Relaxed structures from a DFT study of interstitial Si near the interface of SiO2 on Si(001) (model 3)

They can include metastable forms and reference structures, such as a clean host or a free molecule. Learned potentials proposed many of the starting structures, and made any amorphous part.

A periodic cell (H6O69Si134, charge +2), relaxed in r2SCAN:
209
Lattice="10.8886 0 0 0 10.8886 0 0.5359 0.1607 30.0152" pbc="T T T"
O 2.817 8.195 0.141
O 8.322 2.714 0.229
Si 4.398 4.109 0.599
Si 1.658 7.104 0.57
Si 3.936 9.321 0.592
Si 1.281 1.285 0.683
Si 7.25 1.568 0.737
Si 7.456 7.383 0.73
Si 9.141 9.102 0.71
Si 9.44 3.781 0.802
Si 2.818 5.414 1.817
Si 2.833 0.042 1.937
Si 8.324 5.527 1.934
Si 0.092 8.212 1.938
Si 5.583 8.212 1.908
Si 5.678 2.777 2.025
Si 8.302 10.849 2.066
Si 0.047 2.619 2.151
Si 4.23 6.762 3.223
Si 4.226 1.394 3.293
Si 1.493 4.087 3.289
Si 9.721 6.793 3.344
Si 1.461 9.57 3.312
Si 6.983 4.175 3.363
Si 6.84 9.573 3.375
Si 9.627 1.27 3.49
Si 2.873 8.165 4.592
Si 5.519 0.041 4.728
Si 2.863 2.747 4.663
Si 8.3 2.758 4.721
Si 0.158 5.423 4.702
Si 5.557 5.471 4.693
Si 8.266 8.155 4.652
Si 0.165 10.867 4.782
Si 6.857 1.458 6.042
Si 1.587 6.759 5.993
Si 4.177 9.521 6.043
Si 9.633 9.502 6.044
Si 1.513 1.389 6.068
Si 4.212 4.101 6.051
Si 9.682 4.081 6.083
Si 6.925 6.823 6.058
Si 8.236 0.065 7.395
Si 0.155 2.73 7.443
Si 5.548 2.769 7.45
Si 2.88 5.447 7.442
Si 8.284 5.441 7.406
Si 0.185 8.095 7.375
Si 5.553 8.177 7.414
Si 2.85 10.904 7.415
Si 4.201 1.379 8.785
Si 9.653 1.409 8.832
Si 1.51 4.086 8.809
Si 6.943 4.1 8.813
Si 9.668 6.748 8.8
Si 4.224 6.821 8.824
Si 1.523 9.526 8.803
Si 9.664 9.513 8.793
Si 6.871 9.553 8.813
Si 5.534 0.062 10.176
Si 2.885 2.743 10.17
Si 8.272 2.747 10.214
Si 5.583 5.444 10.178
Si 11.042 5.416 10.18
Si 8.222 8.093 10.2
Si 2.854 8.168 10.199
Si 11.07 10.933 10.253
Si 1.508 6.766 11.541
Si 4.19 9.59 11.541
Si 1.574 1.41 11.598
Si 6.867 1.409 11.566
Si 4.245 4.089 11.564
Si 9.675 4.089 11.566
Si 6.904 6.755 11.624
Si 9.62 9.493 11.563
Si 8.191 10.859 12.842
Si 11.049 2.725 12.906
Si 2.909 5.448 12.923
Si 10.973 8.067 12.868
Si 5.559 8.229 12.861
Si 5.563 2.779 13.017
Si 8.328 5.431 12.971
Si 2.871 10.917 12.993
Si 9.594 1.311 14.098
Si 4.273 6.884 14.247
Si 1.433 9.433 14.158
Si 1.565 4.062 14.27
Si 6.888 9.52 14.292
Si 4.215 1.413 14.419
Si 6.966 4.15 14.392
Si 9.661 6.788 14.372
Si 10.885 10.751 15.415
Si 8.381 2.669 15.574
Si 11.101 5.389 15.636
Si 2.81 8.173 15.556
Si 5.769 5.764 15.689
Si 8.266 8.196 15.678
Si 5.586 10.901 15.712
Si 3.052 2.973 15.795
O 1.07 0.909 16.077
Si 10.117 3.638 16.825
Si 4.223 4.629 16.908
Si 1.79 6.565 16.937
Si 3.996 9.636 16.916
Si 9.415 9.757 16.949
Si 7.268 1.145 16.97
Si 0.83 1.992 17.266
O 2.345 2.595 17.275
Si 6.916 7.134 17.289
O 3.015 5.608 17.45
O 8.352 10.902 17.462
H 3.079 10.581 17.611
O 5.02 4.002 18.17
H 9.705 4.018 18.186
O 1.08 7.214 18.24
O 6.749 1.994 18.253
O 10 8.988 18.263
Si 5.374 8.544 18.413
O 11.192 1.161 18.543
Si 6.314 3.403 18.925
O 7.559 4.453 18.91
O 9.563 6.43 18.954
Si 10.619 7.67 18.999
Si 7.991 6.013 19.159
O 5.983 9.83 19.244
O 4.764 7.51 19.532
Si 10.924 1.207 20.144
O 5.854 3.123 20.424
O 9.334 1.151 20.497
O 11.033 8.107 20.491
O 0.682 2.587 20.64
O 7.717 6.317 20.735
Si 5.654 10.399 20.742
O 4.672 0.788 20.772
O 0.711 10.751 20.759
O 3.262 2.957 21.018
Si 4.552 7.657 21.146
Si 4.718 2.334 21.263
O 1.584 4.952 21.391
Si 10.943 9.426 21.434
O 7.047 10.873 21.376
O 3.025 7.253 21.476
O 4.918 9.19 21.54
Si 8.602 0.244 21.641
Si 1.78 3.333 21.558
O 9.365 9.706 21.684
O 5.508 6.663 21.974
Si 7.002 6.097 22.186
Si 2.325 6.057 22.314
O 6.985 4.539 22.641
O 5.209 2.508 22.796
O 0.81 9.156 22.824
O 8.748 0.988 23.058
O 1.5 2.801 23.054
O 3.477 5.233 23.101
O 1.347 6.67 23.435
O 7.696 6.959 23.366
Si 6.207 3.493 23.618
H 1.957 3.198 23.802
Si 0.667 8.031 23.974
O 10.017 7.713 24.245
Si 8.09 1.206 24.509
O 7.209 2.563 24.476
Si 3.917 5.116 24.641
O 5.343 4.369 24.672
Si 8.578 7.202 24.7
O 7.187 10.792 24.905
O 2.749 4.195 25.3
O 4.028 6.57 25.324
O 1.339 8.557 25.33
O 9.312 1.413 25.548
O 8.708 5.796 25.514
O 7.962 8.353 25.67
O 5.441 8.819 25.702
H 2.806 10.574 25.807
Si 6.887 9.542 25.899
O 0.753 2.684 26.149
Si 4.543 7.658 26.407
Si 2.147 9.421 26.428
Si 10.156 2.23 26.643
Si 2.033 3.559 26.595
O 9.358 3.602 27
Si 8.962 5.178 26.985
O 3.265 8.409 27.066
O 3.111 2.606 27.333
O 5.285 4.148 27.415
O 6.933 10.167 27.408
O 5.403 6.833 27.522
O 1.635 4.778 27.575
O 1.122 9.967 27.566
O 5.381 1.443 27.721
O 10.174 6.026 27.691
O 7.604 5.353 27.842
O 10.367 1.203 27.893
Si 4.566 2.81 27.992
Si 6.018 5.444 28.081
Si 6.158 0.224 28.457
Si 0.58 5.528 28.528
Si 11.031 10.768 28.56
O 9.915 9.739 29.16
O 1.373 6.733 29.269
H 7.701 7.301 29.316
O 5.099 10.195 29.283
O 7.215 0.914 29.469
O 4.416 3.093 29.591
O 10.932 4.456 29.614
H 2.331 2.385 29.7
O 5.754 5.362 29.695
O 0.937 0.318 29.906

A periodic cell (H6O69Si134, charge +3, net moment 1 μB), relaxed in r2SCAN:
209
Lattice="10.8886 0 0 0 10.8886 0 0.5359 0.1607 30.0152" pbc="T T T"
O 2.812 8.194 0.143
O 8.326 2.705 0.234
Si 1.653 7.1 0.545
Si 4.396 4.102 0.568
Si 3.936 9.318 0.575
Si 1.274 1.272 0.654
Si 7.249 1.559 0.714
Si 7.446 7.369 0.707
Si 9.128 9.092 0.68
Si 9.444 3.779 0.787
Si 2.82 5.409 1.819
Si 2.827 0.038 1.93
Si 8.316 5.522 1.933
Si 0.081 8.21 1.936
Si 5.583 8.203 1.904
Si 5.669 2.767 2.021
Si 0.06 2.616 2.139
Si 8.302 10.838 2.066
Si 4.225 6.761 3.213
Si 4.222 1.385 3.286
Si 1.492 4.086 3.284
Si 6.975 4.168 3.35
Si 9.714 6.789 3.339
Si 1.458 9.565 3.297
Si 6.839 9.564 3.37
Si 9.627 1.274 3.469
Si 2.867 8.16 4.599
Si 5.518 0.037 4.728
Si 2.86 2.741 4.665
Si 8.294 2.753 4.724
Si 0.157 5.421 4.702
Si 5.553 5.47 4.695
Si 8.265 8.152 4.657
Si 0.157 10.859 4.776
Si 6.858 1.448 6.044
Si 4.21 4.096 6.048
Si 1.58 6.756 5.998
Si 4.175 9.518 6.041
Si 9.63 9.497 6.046
Si 1.506 1.382 6.06
Si 9.679 4.079 6.079
Si 6.923 6.819 6.056
Si 8.239 0.055 7.403
Si 0.152 2.724 7.444
Si 2.878 5.442 7.445
Si 8.281 5.436 7.41
Si 0.179 8.096 7.382
Si 5.548 8.171 7.418
Si 2.846 10.9 7.417
Si 5.548 2.765 7.452
Si 4.196 1.377 8.783
Si 9.649 1.405 8.832
Si 1.507 4.08 8.808
Si 6.94 4.096 8.814
Si 9.665 6.744 8.8
Si 4.22 6.816 8.825
Si 1.521 9.522 8.804
Si 6.866 9.55 8.812
Si 9.665 9.512 8.839
Si 5.529 0.058 10.18
Si 2.884 2.74 10.175
Si 8.271 2.744 10.22
Si 5.581 5.442 10.183
Si 11.04 5.411 10.184
Si 8.212 8.084 10.207
Si 2.852 8.164 10.205
Si 0.189 10.939 10.262
Si 1.506 6.76 11.542
Si 4.187 9.587 11.545
Si 1.576 1.412 11.611
Si 6.861 1.409 11.567
Si 4.243 4.087 11.568
Si 9.673 4.087 11.57
Si 6.899 6.75 11.635
Si 9.618 9.491 11.568
Si 8.185 10.859 12.845
Si 11.046 2.724 12.919
Si 2.906 5.445 12.93
Si 10.973 8.062 12.873
Si 5.556 8.228 12.872
Si 5.561 2.777 13.025
Si 8.329 5.428 12.982
Si 2.87 10.913 13.004
Si 9.586 1.31 14.103
Si 1.428 9.431 14.162
Si 1.562 4.063 14.279
Si 4.268 6.882 14.253
Si 6.887 9.52 14.299
Si 4.213 1.412 14.425
Si 6.962 4.148 14.401
Si 9.659 6.787 14.379
Si 10.881 10.75 15.422
Si 8.379 2.667 15.585
Si 11.098 5.389 15.648
Si 2.806 8.171 15.563
Si 5.767 5.765 15.697
Si 8.268 8.198 15.686
Si 5.584 10.901 15.72
Si 3.052 2.972 15.805
O 1.066 0.92 16.062
Si 10.115 3.636 16.837
Si 4.221 4.63 16.92
Si 3.993 9.636 16.919
Si 7.263 1.143 16.982
Si 1.786 6.566 16.951
Si 9.416 9.759 16.964
Si 0.828 1.987 17.27
O 2.344 2.59 17.28
Si 6.918 7.133 17.294
O 3.012 5.609 17.456
O 8.348 10.901 17.467
H 3.073 10.581 17.611
O 5.019 4.003 18.177
H 9.702 4.015 18.198
O 1.078 7.219 18.249
O 6.742 1.993 18.26
O 9.998 8.988 18.274
Si 5.372 8.544 18.417
O 11.186 1.136 18.531
Si 6.313 3.404 18.936
O 7.559 4.451 18.908
O 9.562 6.429 18.958
Si 10.617 7.67 19.013
Si 7.993 6.009 19.166
O 5.976 9.834 19.24
O 4.762 7.507 19.529
Si 10.925 1.2 20.136
O 5.851 3.126 20.432
O 9.336 1.147 20.49
O 11.029 8.108 20.504
O 0.685 2.588 20.605
O 7.713 6.314 20.737
Si 5.653 10.397 20.745
O 4.674 0.788 20.775
O 0.716 10.751 20.759
O 3.259 2.953 21.021
Si 4.547 7.654 21.145
Si 4.714 2.332 21.269
O 1.58 4.954 21.37
Si 10.949 9.431 21.445
O 7.051 10.863 21.371
Si 1.77 3.334 21.54
O 3.019 7.255 21.47
O 4.919 9.185 21.538
Si 8.603 0.248 21.64
O 9.374 9.715 21.703
O 5.499 6.654 21.969
Si 6.994 6.093 22.186
Si 2.317 6.054 22.3
O 6.983 4.536 22.646
O 5.206 2.503 22.802
O 0.821 9.158 22.832
O 8.735 1.009 23.049
O 1.467 2.808 23.033
O 3.47 5.228 23.086
O 1.343 6.663 23.428
O 7.684 6.961 23.363
Si 6.201 3.492 23.621
H 1.928 3.198 23.782
Si 0.667 8.023 23.97
O 10.014 7.711 24.232
Si 8.08 1.208 24.503
O 7.199 2.565 24.492
Si 3.908 5.116 24.624
O 5.334 4.372 24.67
Si 8.577 7.2 24.687
O 7.184 10.787 24.893
O 2.739 4.195 25.285
O 4.014 6.569 25.315
O 1.329 8.536 25.338
O 9.303 1.403 25.548
O 8.707 5.79 25.5
O 7.964 8.346 25.667
O 5.441 8.813 25.689
H 2.792 10.569 25.79
Si 6.888 9.535 25.881
O 0.749 2.674 26.135
Si 4.538 7.656 26.392
Si 2.144 9.413 26.417
Si 10.152 2.225 26.63
Si 2.028 3.551 26.574
O 9.361 3.599 26.999
Si 8.96 5.174 26.967
O 3.269 8.412 27.064
O 3.107 2.599 27.315
O 5.286 4.141 27.406
O 6.933 10.158 27.395
O 5.398 6.828 27.511
O 1.633 4.762 27.569
O 1.128 9.961 27.568
O 5.379 1.438 27.712
O 10.17 6.025 27.679
O 7.605 5.348 27.833
O 10.368 1.203 27.89
Si 4.561 2.804 27.97
Si 6.018 5.44 28.058
Si 6.157 0.217 28.434
Si 0.577 5.524 28.504
Si 11.025 10.762 28.543
O 9.902 9.731 29.139
O 1.374 6.729 29.25
H 7.688 7.284 29.296
O 5.102 10.192 29.275
O 7.215 0.905 29.455
O 4.403 3.087 29.576
O 10.93 4.466 29.609
H 2.321 2.353 29.654
O 5.754 5.357 29.681
O 0.91 0.299 29.914

A periodic cell (H6O69Si134, charge +4), relaxed in r2SCAN:
209
Lattice="10.8886 0 0 0 10.8886 0 0.5359 0.1607 30.0152" pbc="T T T"
O 2.806 8.209 0.145
O 8.332 2.711 0.238
Si 4.394 4.106 0.549
Si 1.647 7.113 0.524
Si 1.272 1.276 0.632
Si 3.936 9.331 0.562
Si 7.252 1.565 0.694
Si 7.435 7.365 0.691
Si 9.118 9.092 0.656
Si 9.451 3.789 0.776
Si 2.818 5.419 1.817
Si 2.826 0.051 1.929
Si 8.311 5.528 1.936
Si 0.073 8.221 1.939
Si 5.581 8.208 1.905
Si 5.665 2.771 2.021
Si 0.074 2.627 2.135
Si 8.307 10.84 2.063
Si 4.212 6.773 3.205
Si 4.225 1.388 3.286
Si 1.491 4.106 3.282
Si 6.973 4.168 3.343
Si 9.705 6.799 3.338
Si 1.456 9.578 3.286
Si 9.634 1.283 3.45
Si 6.846 9.565 3.364
Si 2.852 8.166 4.612
Si 5.539 0.05 4.732
Si 8.286 2.741 4.729
Si 2.859 2.755 4.663
Si 0.157 5.442 4.71
Si 5.548 5.481 4.69
Si 8.277 8.171 4.674
Si 0.144 10.854 4.784
Si 1.493 1.401 6.046
Si 4.213 4.102 6.044
Si 1.53 6.811 6.029
Si 6.908 6.838 6.044
Si 4.192 9.519 6.023
Si 6.913 1.399 6.079
Si 9.684 4.072 6.059
Si 9.618 9.519 6.076
Si 2.886 0.053 7.375
Si 5.564 2.757 7.444
Si 8.241 5.399 7.365
Si 2.868 5.462 7.433
Si 0.135 8.155 7.391
Si 5.556 8.194 7.434
Si 8.279 10.915 7.441
Si 0.136 2.724 7.461
Si 9.613 6.745 8.729
Si 1.523 9.579 8.747
Si 4.207 1.394 8.784
Si 9.633 1.38 8.815
Si 1.525 4.08 8.789
Si 6.932 4.09 8.817
Si 4.234 6.807 8.808
Si 6.898 9.575 8.793
Si 8.239 8.16 10.133
Si 2.875 2.735 10.183
Si 8.285 2.742 10.207
Si 11.024 5.386 10.166
Si 5.599 5.46 10.19
Si 11.016 8.137 10.233
Si 2.893 8.191 10.187
Si 5.54 10.941 10.166
Si 11.015 10.928 10.192
Si 1.529 1.371 11.55
Si 6.849 1.428 11.557
Si 4.262 4.081 11.552
Si 9.663 4.087 11.584
Si 1.565 6.713 11.591
Si 6.954 6.808 11.573
Si 4.201 9.606 11.562
Si 9.556 9.566 11.567
Si 11.057 2.712 12.903
Si 10.952 8.09 12.916
Si 5.578 8.224 12.858
Si 8.129 10.913 12.9
Si 5.563 2.786 13.036
Si 2.977 5.388 12.995
Si 8.316 5.453 12.965
Si 2.858 10.941 12.986
Si 9.589 1.331 14.113
Si 1.453 9.452 14.166
Si 1.555 4.04 14.29
Si 4.296 6.896 14.264
Si 6.866 9.52 14.319
Si 4.207 1.418 14.421
Si 6.97 4.164 14.397
Si 9.644 6.774 14.394
Si 10.879 10.756 15.427
Si 8.385 2.686 15.598
Si 2.818 8.174 15.566
Si 11.103 5.386 15.654
Si 5.78 5.769 15.713
Si 8.264 8.207 15.695
Si 5.569 10.912 15.732
Si 3.057 2.972 15.822
O 1.064 0.931 16.057
Si 10.121 3.642 16.857
Si 4.224 4.638 16.933
Si 3.985 9.645 16.933
Si 7.26 1.156 16.986
Si 1.787 6.574 16.953
Si 9.416 9.767 16.977
Si 0.832 1.983 17.283
O 2.349 2.583 17.291
Si 6.923 7.139 17.307
O 3.011 5.616 17.456
O 8.346 10.912 17.461
H 3.049 10.573 17.624
O 5.024 4.016 18.187
H 9.72 4.031 18.218
O 1.075 7.235 18.239
O 6.742 2.005 18.26
O 9.995 8.996 18.282
Si 5.371 8.551 18.43
O 11.186 1.122 18.53
Si 6.318 3.413 18.947
O 7.566 4.46 18.906
O 9.569 6.436 18.958
Si 10.621 7.68 19.022
Si 8.003 6.013 19.179
O 5.973 9.845 19.24
O 4.761 7.51 19.531
Si 10.931 1.199 20.141
O 5.86 3.132 20.441
O 9.342 1.149 20.49
O 11.038 8.115 20.508
O 0.696 2.593 20.586
O 7.718 6.321 20.743
O 4.679 0.796 20.78
Si 5.655 10.405 20.751
O 0.725 10.755 20.767
O 3.266 2.965 21.012
Si 4.546 7.659 21.151
Si 4.717 2.341 21.275
O 1.581 4.959 21.366
O 7.058 10.864 21.369
Si 1.775 3.339 21.531
O 3.018 7.261 21.47
O 4.921 9.19 21.538
Si 10.957 9.436 21.455
Si 8.609 0.252 21.643
O 9.381 9.72 21.709
O 5.501 6.658 21.969
Si 6.995 6.099 22.193
Si 2.319 6.056 22.299
O 6.988 4.542 22.649
O 5.205 2.514 22.808
O 0.827 9.159 22.841
O 8.738 1.019 23.049
O 1.47 2.803 23.02
O 3.475 5.23 23.08
O 1.348 6.662 23.432
O 7.683 6.973 23.363
Si 6.205 3.5 23.626
H 1.935 3.188 23.77
Si 0.671 8.021 23.976
O 10.018 7.705 24.236
Si 8.08 1.214 24.501
O 7.2 2.572 24.496
Si 3.91 5.122 24.619
O 5.339 4.385 24.673
Si 8.578 7.204 24.686
O 7.184 10.791 24.887
O 2.743 4.196 25.278
O 4.008 6.575 25.314
O 1.328 8.532 25.348
O 8.697 5.79 25.497
O 9.299 1.404 25.552
O 7.969 8.35 25.669
O 5.444 8.816 25.677
H 2.789 10.574 25.779
Si 6.89 9.537 25.87
O 0.746 2.68 26.126
Si 4.54 7.663 26.382
Si 2.149 9.418 26.413
Si 10.152 2.231 26.625
Si 2.025 3.556 26.562
O 9.363 3.604 27.004
Si 8.956 5.176 26.961
O 3.278 8.425 27.064
O 3.099 2.603 27.313
O 5.279 4.147 27.403
O 6.931 10.159 27.388
O 5.401 6.836 27.505
O 1.631 4.769 27.559
O 1.141 9.969 27.576
O 5.376 1.445 27.703
O 10.162 6.035 27.674
O 7.604 5.346 27.836
O 10.374 1.213 27.892
Si 4.554 2.809 27.958
Si 6.017 5.447 28.046
Si 6.158 0.224 28.417
Si 0.575 5.535 28.486
Si 11.026 10.768 28.535
O 9.898 9.732 29.123
O 1.372 6.744 29.234
H 7.672 7.278 29.282
O 5.105 10.206 29.272
O 7.218 0.915 29.439
H 2.311 2.344 29.618
O 4.396 3.087 29.57
O 10.935 4.487 29.607
O 5.749 5.364 29.674
O 0.893 0.298 29.924

A periodic cell (H6O69Si134, charge +4), relaxed in r2SCAN:
209
Lattice="10.8886 0 0 0 10.8886 0 0.5359 0.1607 30.0152" pbc="T T T"
O 8.342 2.703 0.241
O 2.821 8.196 0.151
Si 1.659 7.101 0.535
Si 1.285 1.27 0.648
Si 4.405 4.103 0.563
Si 3.95 9.32 0.568
Si 7.262 1.558 0.707
Si 7.455 7.361 0.709
Si 9.137 9.09 0.677
Si 9.462 3.78 0.783
Si 2.82 5.405 1.81
Si 2.85 0.043 1.924
Si 8.329 5.517 1.938
Si 0.092 8.214 1.937
Si 5.593 8.197 1.908
Si 5.68 2.763 2.017
Si 0.081 2.623 2.138
Si 8.315 10.835 2.067
Si 4.208 6.767 3.203
Si 4.24 1.383 3.291
Si 1.507 4.088 3.292
Si 7 4.144 3.347
Si 9.74 6.776 3.336
Si 1.49 9.561 3.283
Si 6.84 9.57 3.369
Si 9.635 1.286 3.459
Si 5.514 5.414 4.641
Si 2.867 8.152 4.621
Si 8.296 8.164 4.639
Si 5.541 0.044 4.743
Si 2.875 2.736 4.673
Si 8.304 2.738 4.748
Si 0.184 5.427 4.718
Si 0.217 10.901 4.732
Si 1.546 6.797 6.043
Si 6.881 6.763 6.01
Si 4.177 9.534 6.037
Si 9.705 9.556 6.037
Si 1.532 1.388 6.087
Si 6.912 1.4 6.087
Si 4.213 4.082 6.074
Si 9.714 4.065 6.076
Si 8.311 5.39 7.437
Si 0.198 8.142 7.446
Si 5.522 8.184 7.443
Si 2.853 10.882 7.445
Si 8.303 0.056 7.458
Si 0.156 2.712 7.471
Si 5.579 2.745 7.464
Si 2.88 5.451 7.453
Si 8.294 8.152 7.479
Si 4.195 1.389 8.791
Si 1.535 4.064 8.813
Si 6.941 4.086 8.844
Si 1.495 9.541 8.831
Si 9.676 1.373 8.858
Si 9.732 6.73 8.858
Si 4.22 6.808 8.85
Si 6.871 9.601 8.867
Si 5.5 0.103 10.239
Si 2.887 2.725 10.207
Si 8.304 2.73 10.229
Si 0.216 5.356 10.241
Si 5.601 5.45 10.209
Si 8.298 8.149 10.205
Si 2.854 8.184 10.205
Si 11.034 10.883 10.211
Si 9.644 9.522 11.537
Si 1.522 1.365 11.551
Si 6.884 1.427 11.594
Si 4.247 4.093 11.572
Si 9.675 4.081 11.599
Si 1.519 6.786 11.559
Si 6.95 6.798 11.583
Si 4.179 9.586 11.569
Si 11.077 2.703 12.926
Si 2.917 5.455 12.935
Si 10.962 8.083 12.87
Si 5.587 8.227 12.866
Si 8.212 10.848 12.854
Si 5.568 2.792 13.038
Si 8.334 5.453 12.979
Si 2.85 10.932 12.993
Si 9.569 1.346 14.111
Si 4.269 6.905 14.249
Si 1.417 9.45 14.158
Si 1.556 4.09 14.276
Si 6.883 9.54 14.303
Si 4.2 1.428 14.416
Si 6.966 4.175 14.4
Si 9.667 6.802 14.38
Si 10.871 10.765 15.421
Si 8.38 2.695 15.604
Si 2.809 8.195 15.565
Si 11.095 5.4 15.659
Si 5.774 5.792 15.694
Si 8.255 8.196 15.682
Si 5.573 10.916 15.719
Si 3.049 2.986 15.802
O 1.055 0.925 16.074
Si 10.12 3.653 16.86
Si 4.214 4.66 16.941
Si 3.987 9.659 16.925
Si 7.246 1.167 16.985
Si 1.778 6.593 16.953
Si 9.393 9.772 16.986
Si 0.832 1.994 17.287
O 2.35 2.602 17.275
Si 6.914 7.147 17.316
O 3.005 5.635 17.458
O 8.326 10.916 17.465
H 3.068 10.595 17.628
O 5.019 4.033 18.185
H 9.719 4.032 18.224
O 1.071 7.254 18.243
O 6.726 2.014 18.261
O 9.986 9.01 18.288
Si 5.364 8.564 18.435
O 11.194 1.14 18.542
Si 6.309 3.422 18.95
O 7.558 4.468 18.906
O 9.562 6.45 18.954
Si 10.616 7.692 19.027
Si 8 6.019 19.186
O 5.968 9.855 19.245
O 4.753 7.522 19.533
Si 10.931 1.208 20.153
O 5.848 3.144 20.442
O 9.34 1.152 20.493
O 11.032 8.124 20.512
O 0.69 2.601 20.607
O 4.678 0.803 20.788
O 7.723 6.322 20.75
Si 5.654 10.412 20.759
O 0.724 10.761 20.775
O 3.26 2.966 21.027
Si 4.546 7.664 21.156
Si 4.714 2.347 21.284
O 1.581 4.964 21.379
O 7.058 10.868 21.373
Si 1.772 3.345 21.55
O 3.019 7.264 21.478
O 4.922 9.195 21.543
Si 10.957 9.443 21.464
Si 8.608 0.258 21.65
O 9.381 9.726 21.719
O 5.505 6.661 21.966
Si 6.997 6.1 22.2
Si 2.323 6.061 22.312
O 6.989 4.543 22.653
O 5.21 2.517 22.814
O 0.83 9.162 22.846
O 1.469 2.813 23.039
O 8.738 1.027 23.054
O 3.48 5.234 23.089
O 1.356 6.668 23.445
O 7.683 6.973 23.372
Si 6.209 3.502 23.634
H 1.934 3.198 23.789
Si 0.673 8.025 23.985
O 10.02 7.706 24.235
Si 8.085 1.216 24.509
O 7.204 2.574 24.505
Si 3.915 5.123 24.63
O 5.345 4.388 24.681
Si 8.582 7.203 24.693
O 7.191 10.792 24.892
O 2.75 4.192 25.286
O 4.012 6.575 25.324
O 1.326 8.54 25.357
O 8.706 5.79 25.504
O 9.307 1.405 25.557
O 7.976 8.35 25.674
O 5.45 8.816 25.688
H 2.795 10.575 25.787
Si 6.897 9.538 25.878
O 0.755 2.677 26.141
Si 4.545 7.663 26.393
Si 2.153 9.421 26.422
Si 10.158 2.229 26.635
Si 2.035 3.553 26.574
O 9.368 3.602 27.009
Si 8.963 5.175 26.969
O 3.282 8.424 27.07
O 3.11 2.602 27.324
O 5.29 4.144 27.413
O 6.946 10.16 27.394
O 5.405 6.834 27.515
O 1.641 4.769 27.567
O 1.147 9.972 27.585
O 5.386 1.44 27.716
O 10.171 6.031 27.682
O 7.611 5.35 27.843
O 10.375 1.209 27.901
Si 4.566 2.805 27.97
Si 6.024 5.445 28.057
Si 6.17 0.218 28.427
Si 0.583 5.532 28.495
Si 11.032 10.767 28.547
O 9.909 9.729 29.141
O 1.377 6.74 29.245
H 7.695 7.27 29.3
O 5.121 10.19 29.275
O 7.228 0.905 29.453
H 2.329 2.344 29.64
O 4.412 3.083 29.582
O 10.945 4.478 29.612
O 5.759 5.363 29.684
O 0.903 0.299 29.933
